Calculated properties

Crystal & Symmetry & System & Method & Remark & Calculated band-gap energy [eV] & measured \\
\hline
Mo3RuIrPt & No. 38 & under 4 GPa & r2SCAN & - & 0.00 & - \\
Be2HgZn2Te5 & No. 119 & - & r2SCAN0 & - & 2.95 & - \\
MgAl2SiO6 & No. 164 & - & HSE06+D3(BJ) & - & 3.24 & - \\
CsHgCoH6 & No. 149 & under 3 GPa & GLLB-SC & - & 3.17 & - \\
TaNbPdSe6 & Cm & - & HSEsol & - & 0.00 & - \\
Ba2Mg4Ni2ZnCd & P4mm & on the lattice of Ba2Mg4Au2ZnCd & HSE06 & - & 0.00 & - \\
Mg2PbHg4Se7 & R3m & at 4 GPa & HSE06 & - & 0.81 & - \\
Mn2FeCo & No. 38 & (001)-plane biaxial strain: +0.5% & BEEF-vdW & - & 0.00 & - \\
GaAl4PSb4 & No. 160 & - & PBEsol & doubtful: the gap is so narrow that the bands may be crossed or inverted & 0.11 & - \\
BaAgAuSiTe3Se & No. 1 & - & evGW@r2SCAN & - & 1.27 & - \\
Zr3TiC2Sn2 & No. 156 & +2.4% uniaxial strain parallel to [11-20] & HSE06 & - & 0.00 & - \\
ZnYAlSeTe3 & No. 1 & - & HSE06 & - & 1.98 & - \\
3R-WS2 & R3m & +1.5% uniaxial strain along [1-100] & r2SCAN+D3(BJ) & - & 1.10 & unstrained WS2 (3R, R3m): optical gap 2.07 eV \\
CdPbSeTe & P4/nmm & at 1 GPa & MS-B86bl & doubtful: the gap is so narrow that the bands may be crossed or inverted & 0.08 & - \\
WNiCoCu & No. 216 & - & HSE06 & - & 0.00 & - \\
BaLiPt & P4/nmm & - & LDA & - & 0.00 & - \\
Ba2Ca2AsBiS & No. 107 & at the lattice parameters of Ba2Ca2SbBiS & HSE06 & - & 1.11 & - \\
Ta2MnPd9 & No. 139 & -1.2% uniaxial strain parallel to [100] & HSE06 & not the ground state & 0.00 & - \\
SnMoGe2 & No. 26 & - & LDA & - & 0.00 & - \\
TiPd3 & No. 59 & - & WC & - & 0.00 & - \\
CdHg4SeTe4 & No. 44 & - & r2SCANh & - & 0.15 & - \\
TiSnTaS6 & No. 156 & -0.5% uniaxial strain parallel to [11-20] & N12 & - & 0.00 & - \\
HfTiSi & No. 129 & - & r2SCAN & - & 0.00 & - \\
Ba4CuAgAu2O8 & No. 139 & under 5 GPa & PBEsol+DMFT & - & 0.00 & - \\
Ba4SbTe2I & No. 139 & - & HSE06 & - & 1.22 & - \\
Pt5S8Se2 & No. 164 & +2% uniaxial strain parallel to [1-100] & HLE17 & - & 0.44 & - \\
Ca4H6BrCl & C2/m & -3% uniaxial strain along [010] & HSE06 & - & 2.55 & - \\
Zr8OsRu & No. 2 & -0.8% uniaxial strain parallel to [001] & HSE06 & - & 0.00 & - \\
Mg4Rh2CoAu & No. 166 & - & PBEsol & - & 0.00 & - \\
ytterbium oxysulfide (Yb2O2S) & No. 164 & under 3 GPa & DD-PBE0 & 4f levels left out & 4.50 & - \\
Sn3SeTe2 & No. 164 & P-3m1 site ordering, fraction of unlike pairs = 33% & HSE06 & - & 0.00 & - \\
C12H4I4O2S4 & No. 2 & - & optB86b-vdW & - & 0.00 & - \\